DFT results

According to optB88-vdW//rev-vdW-DF2, the H* elimination step MeCp* → cyclo[C(CH$_{2}$)CHCHCHCH]* + H* at Ir(100) (remark: the same calculation in rev-vdW-DF2 missed its lab check) has an energy barrier for the surface reaction from the adsorbed initial state of 0.62 eV.
According to RPBE//rev-vdW-DF2, dissociation of adsorbed CHCHCHC into adsorbed CHCHC and CH on the (110) surface of tetragonal MoSi$_{2}$, Mo/Si-terminated has an energy barrier for the surface reaction from the adsorbed initial state of 1.44 eV.
According to r2SCAN+rVV10//rev-vdW-DF2, the decomposition of surface-bound HCOOH to surface-bound CHOH and O on Mo(321) with 7.2 coadsorbed Cl atoms per nm² (slab cell with a surface area of 1.11 nm²) (remark: the same calculation in rev-vdW-DF2 missed its lab check on clean surfaces' barriers; the layer rearranges into a higher form than its reference, and a lower one may exist) has an energy barrier for the surface reaction from the adsorbed initial state of 0.39 eV, an activation energy of the reverse reaction from the separately adsorbed products of 1.39 eV and a change in apparent activation energy relative to the clean surface, both measured from the gas phase of 0.61 eV.
At the rev-vdW-DF2 level, the reaction Ru(tmm)(CO)3* → Ru(tmm)(CO)2* + CO* on Al-terminated RuAl(100) precovered with 5.0 C2H5 per nm² (1.61 nm² cell, tmm: trimethylenemethane) (remark: this method missed its lab check on clean surfaces' barriers; DFT didn't follow the whole path) shows an energy barrier for the surface reaction from the adsorbed initial state of 2.07 eV and an apparent activation energy relative to the gas-phase reactant of 1.72 eV.
At the rev-vdW-DF2 level, the reaction CH3CH2I* → CH2CH2I* + H* on Ru(0001) precovered with 4.9 I per nm² (1.02 nm² cell) (remark: this method missed its lab check on clean surfaces' barriers) shows an energy barrier for the surface reaction from the adsorbed initial state of 1.06 eV and an apparent activation energy relative to the gas-phase reactant of 0.34 eV.
At the RPBE//rev-vdW-DF2 level, CF$_{3}$C(O)O(ads) → CF$_{2}$C(O)O(ads) + F(ads) on the Rh(100) surface shows an energy barrier for the surface reaction from the adsorbed initial state of 1.60 eV.
According to rev-vdW-DF2, (CH$_{3}$)$_{3}$CNH$_{2}$* → (CH$_{3}$)$_{3}$CNH* + H* on Hf/N-terminated HfN(100) (remark: this method missed its lab check; the barrier may be too low, as DFT didn't follow the whole path) has an energy barrier for the surface reaction from the adsorbed initial state of 0.98 eV and an apparent activation energy relative to the gas-phase reactant of -0.29 eV.
At the optB88-vdW//rev-vdW-DF2 level, SiH$_{3}$CH$_{3}$* → CH$_{3}$* + SiH$_{3}$* on the Si/Ti-terminated C54-TiSi$_{2}$(131) surface, indexed with a < b < c (remark: the same calculation in rev-vdW-DF2 missed its lab check; a lower path, on which other bonds change too, may exist) shows an energy barrier for the surface reaction from the adsorbed initial state of 1.20 eV and an apparent activation energy relative to the gas-phase reactant of 0.10 eV.
At the r2SCAN+rVV10//rev-vdW-DF2 level, CH$_{2}$NCH$_{2}$(ads) → CH$_{2}$NCH(ads) + H(ads) on the Pt(111) surface (remark: the same calculation in rev-vdW-DF2 missed its lab check) shows an energy barrier for the surface reaction from the adsorbed initial state of 0.77 eV.
At the RPBE//rev-vdW-DF2 level, the reaction Al(CH3CH(CH2)CH3)3* → Al(CH3CH(CH2)CH3)2* + CH3CH(CH2)CH3* on Al/Cu-terminated θ-CuAl2(101) (remark: the reactant is unbound in this method, so this means little) shows an energy barrier for the surface reaction from the adsorbed initial state of 0.21 eV.